Formula, Functional, Length of the reacting Zr–Cl bond in the first reactant [Å], Mayer bond order of the reacting Zr-Cl bond in the first reactant, Zr Hirshfeld charge (first reactant) [e], H–O interatomic distance for the bond undergoing reaction in the second reactant [Å], Mayer bond order (MBO) of the reactive H–O bond in the second reactant
reaction of Zr(CH3O)2Cl2 with CH3OH to form Zr(CH3O)3Cl and HCl in the gas phase, ωB97X-D3(BJ), 2.37, 0.97, 0.75, 0.96, 0.98